Formula & Symmetry & Case & Theory & Remark & Result \\
\hline
MeNH2 adsorbed on hydroxylated anatase TiO2(001), with 4.7 terminal OH per nm² & - & coverage 0.78 per nm², intact & RPA@PBEsol//r²SCAN+rVV10 & not checked against measurements; the real surface's reconstruction is left out; at best metastable, as a reacted form is lower in r2SCAN+rVV10 & energy of adsorption, negative when adsorption is favorable -0.98 eV \\
monoclinic (P21/c) ZrO2 with Al on 6.25% of the cation sites and Ta on 6.25% of the cation sites & - & clamped to the polar phase's (001) plane at -2% biaxial strain, in its own lowest orientation, one quasi-random Zr28Al2Ta2O64 cell & GGA-PBEsol & not checked against measurements & calculated band-gap energy (counting any defect levels) 3.44 eV \\
CH$_{3}$CH(CH$_{3}$)O* → CH$_{3}$C(CH$_{3}$)O* + H* on Rh(111) & - & - & rev-vdW-DF2 & not checked against measurements & reaction energy at infinite separation of the adsorbed species -0.10 eV \\
RuOF$_{4}$···SiH$_{2}$ reactant complex on the gas-phase insertion pathway to RuO(SiH$_{2}$F)F$_{3}$ & - & singlet & ωB97M-V//ωB97X-D3(BJ) & not checked against measurements; spin-contaminated & enthalpy relative to the separated reactants at 298 K -293.5 kJ mol⁻¹ \\
Ru(MeCp)2/purge/N$_{2}$O/purge thermal ALD process for Ru on Ru(0001) & - & doses: 10 Pa for 2 s then 100 Pa for 10 s, with 5 s purges & a mean-field microkinetic model on rev-vdW-DF2 (worse than guessing on published processes) & this model missed its lab check; the model has no sink for the precursor's carbon, so any that stays limits growth; no sign that the precursor is stable; rests on which adsorbates are assumed to crowd each other; the precursor may go on decomposing, so the real window may end far lower; the film may be impure & maximum deposition temperature within the ALD window, scanned from 50 to 400 °C 400 °C \\
wurtzite GaN & P63mc & interstitial N, net spin 2 μB at charge +1 and 1 μB at charge 0 & HSE06 & such values missed their lab check & reorganisation energy λ for q = +1, starting at the q = 0 equilibrium geometry 1.03 eV; mean number of phonons emitted (Huang–Rhys factor) on relaxing in charge state +1 from the charge 0 geometry 28; effective phonon energy at charge +1, +1/0 configuration coordinate 33 meV; reorganisation energy λ for q = 0, starting at the q = +1 equilibrium geometry 0.88 eV; mean number of phonons emitted (Huang–Rhys factor) on relaxing in charge state 0 from the charge +1 geometry 23; effective phonon energy at charge 0, +1/0 configuration coordinate 35 meV \\
F adatom overlayer on Al/Ni-terminated NiAl(110) & - & 0.94 nm² cell & rev-vdW-DF2 & not checked against measurements & mean energy of formation per adsorbate from F$_{2}$(g) at 1.1 per nm² -3.71 eV \\
Al3Ni & Pnma & Al vacancy & r²SCAN & this method missed its lab check on diffusion in compounds & energy barrier for migration in the a direction, E$_{m}$ 0.64 eV; total activation enthalpy of diffusion along [100], ΔH$_{f}$ + ΔH$_{m}$, at stoichiometry and 300 °C 2.14 eV; migration energy along the b axis 0.57 eV; b-axis diffusion activation energy, E$_{f}$ + E$_{m}$, stoichiometric crystal at 300 °C 2.07 eV; migration energy E$_{m}$ (∥ c) 0.47 eV; defect formation energy plus migration barrier along the c axis, stoichiometric crystal at 300 °C 1.98 eV \\
amorphous In$_{3}$GaZn$_{2}$O$_{8}$ with an amorphous HfO$_{2}$ overlayer & - & O atom (bonded to 1 Ga at 1.91 Å, 1 Hf at 2.09 Å and 2 In at 2.16 to 2.33 Å; 2.2 Å from the defect's centre; 1.1 Å into the amorphous In3GaZn2O8 from the interface) at an O vacancy (charge +2; 1.6 Å into the amorphous In3GaZn2O8 from the interface) in a stack & PBEsol ΔSCF on HSE06 geometries & atoms' shifts narrowly missed their lab check; one small model of the interface; includes a wider rearrangement of the stack & E$_{B}$(O 1s, with defect) − E$_{B}$(O 1s, same atom without defect) 0.83 eV; contribution of initial-state effects to the oxygen 1s XPS shift compared with the same atom without the defect 0.88 eV; ΔE$_{B}$^final(O 1s), screening term only, vs. the same atom without the defect -0.05 eV \\
a-In-Zn-O (cation ratio In:Zn = 1:1) & - & Zn atom (bonded to 4 O; 3.53 Å from the defect) at an O vacancy holding two H (charge +2; as one H on metal and a hydroxyl; the missing O was bonded to 2 In and 1 Zn; nearest metals Zn at 1.9 Å, In at 2.0 Å, In at 2.3 Å, In at 3.2 Å and In at 3.4 Å) & LAK on r²SCAN geometries & such values missed their lab check; a learned potential made the glass & C_Q(⁶⁷Zn) -30.7 MHz \\
bixbyite In2O3 & Ia-3 & Ga on In's site next to N on O's site, charge -1, on the In site with 6 O at 2.18 Å, atom: Ga with 1 N at 1.98 Å and 5 O at 2.09 to 2.11 Å, part of the defect & r²SCAN & - & net Bader charge on Ga in the ground state 1.89 e \\
amorphous InGaZnO4 (cooled at 270 K/ps) & - & O atom (of those within 4 Å) whose 1s level changes most at an O vacancy (charge +2) & r²SCAN with a full core hole & such values missed their lab check; a learned potential made the glass; some sites aren't minima in HSE06; some sites include a lasting rearrangement of the glass & O K-edge onset (σ = 0.25 Mb, 1 eV broadening, calibrated to expt. ZnO peak, avg. of 16 sites) 531.86 eV; oxygen K-edge X-ray absorption threshold, lowest of 16 sites, taken where the cross section reaches 0.25 Mb with 1 eV broadening and calibration against the measured peak of ZnO 530.27 eV; photon energy at which the O K-edge absorption cross-section rises to 0.25 Mb (highest of 16 sites, 1 eV broadening, calibrated on the experimental ZnO peak) 532.72 eV; standard deviation (1σ) of the O K-edge absorption onset over 16 sites 0.79 eV; mean O K-edge onset energy of the 3 sites coordinated by 1 In and 2 Ga (at a cross section of 0.25 Mb, 1 eV broadening, aligned to the experimental ZnO peak) 532.25 eV; site-averaged O K-edge XANES onset energy (4 sites with 1 In, 1 Ga, and 2 Zn nearest neighbors, 0.25 Mb cross-section criterion, 1 eV broadening, energy scale aligned with the measured ZnO peak) 532.07 eV \\
reaction AlH(N(CH3)2)2* → AlH(N(CH3)2)* + N(CH3)2* on Al/Co-terminated CoAl(110) & - & - & harmonic transition-state theory on r²SCAN+rVV10//rev-vdW-DF2 & the same calculation in rev-vdW-DF2 missed its lab check on barriers; the slab's lower magnetic state isn't used & log10 k$_{f}$(200 °C) in s⁻¹ 8.6; log10 k$_{f}$(300 °C) in s⁻¹ 9.5; log10 k$_{f}$(400 °C) in s⁻¹ 10.2; 300 °C reverse rate constant per site at unit coverages, log10(k/s⁻¹) 8.1; log₁₀ of the surface reaction probability per collision from the gas phase at 300 °C 0.0 \\
the gas-phase dissociative electron attachment e⁻ + ZrFCl → ZrCl⁻ + F & - & - & r²SCAN-D4//ωB97X-D3(BJ) & not checked against measurements & thermodynamic threshold energy at 0 K 5.86 eV \\
the reaction N2H4* → 2 NH2* on Mo(110) & - & - & optB88-vdW//rev-vdW-DF2 & not checked against measurements & reaction energy at infinite separation of the adsorbed species -2.70 eV \\
the reaction Si(CH3)3* → Si(CH3)2* + CH3* on Ir(111) & - & - & optB88-vdW//rev-vdW-DF2 & not checked against measurements & reaction energy at infinite separation of the adsorbed species -0.41 eV \\
dehydrated a-SiO$_{2}$ (1.4 free OH nm⁻², strained and exposed Si) & - & reaction O-H* + PH3 → O-PH2* + H2, 1.45 nm² cell, gas at 10 Pa & transition-state theory on rev-vdW-DF2//r²SCAN+rVV10 & this method missed its lab check on sticking probabilities; one patch of a glass that a learned potential made; other bonds change too; the slab has a lower form; with estimated vibrations & log10(k/s⁻¹) from the adsorbed state at 250 °C -17.4 \\
the W adatom on bcc W(310) & - & ideal cut & PBEsol + transition-state theory with r²SCAN vibrations & the same calculation in r2SCAN missed its lab check & log10 D of the defect itself, not weighted by its concentration, in cm²/s at 300 °C along [001] -21.3; log10(δD_s / cm³ s⁻¹) at 100 °C along [001] -43.0; log10(δD_s / cm³ s⁻¹) at 300 °C along [001] -31.5; log10(δD_s / cm³ s⁻¹) at 400 °C along [001] -28.4 \\
Cu$_{2}$Si$_{2}$Y & No. 139 & - & LAK & not checked against measurements & total Fermi surface area, summed over both spins 18.6 Å⁻²; average Fermi velocity 8.26 ×10⁵ m/s; electronic density of states at the Fermi energy, N(E$_{F}$) 0.233 states/(eV atom) \\
substrate-free ZrO$_{2}$ film with a thickness of 8 cation layers, cut parallel to the (011) plane of the polar Pca21 crystal & - & polar axis c, with 1 × (F⁻ added on the positive face and O replaced by F on the negative face) per 38 Å² cell & r²SCAN+rVV10 & not checked against measurements & average Bader charge on the cations of cation plane 7, counting from the surface with positive polarization charge 2.70 e; average Bader charge on the cations of cation plane 8, counting from the surface with positive polarization charge 2.63 e \\
intermediate of the gas-phase ligand exchange Ti(CH3CH(CH3)O)4 + AlH3 → TiH(CH3CH(CH3)O)3 + AlH2(CH3CH(CH3)O) & - & singlet, with both the old and the new bonds & ωB97M-V//ωB97X-D3(BJ) & not checked against measurements & enthalpy relative to the separated reactants at 298 K -144.0 kJ mol⁻¹ \\
pristine AlN (10-10) facet & - & Cl atom (bonded to Al of the surface) of the adsorbed product of the step MoO2Cl2 → MoO2Cl* + Cl*, coverage 1.08 per nm² & r²SCAN ΔSCF on r²SCAN+rVV10 geometries & not checked against measurements; the product may have lower forms & Cl 2p3/2 core-electron binding energy shift (ΔCEBE) relative to Cl bound to Mo in an isolated MoO$_{2}$Cl$_{2}$ molecule -2.94 eV; initial-state term of ΔE$_{B}$(Cl 2p3/2) relative to Cl attached to Mo in MoO$_{2}$Cl$_{2}$ gas -1.91 eV; core-hole screening part of the Cl 2p3/2 CLS relative to Cl bonded to Mo in an isolated MoO$_{2}$Cl$_{2}$ molecule -1.03 eV \\
gas-phase dissociative ionization e⁻ + TeCl(NEtMe) → Te(NEtMe)⁺ + Cl + 2 e⁻ & - & - & B2GP-PLYP-D3(BJ)//ωB97X-D3(BJ) & not checked against measurements; a ground state's spin is unsure & thermodynamic threshold energy at 0 K 9.98 eV \\
Ge & - & O$_{i}$-O$_{i}$, at the measured lattice, charge 0, Cs symmetry, atom: one of the defect's two O, with 2 Ge as neighbours & r²SCAN & - & highest local vibrational mode (LVM) frequency with only this atom allowed to move 753 cm-1; single-atom vibrational frequency along the axis of intermediate stiffness with all other atoms frozen 448 cm-1; Einstein-oscillator wavenumber ν̃_E for one atom vibrating along its axis of smallest force constant in an otherwise rigid lattice 156 cm-1 \\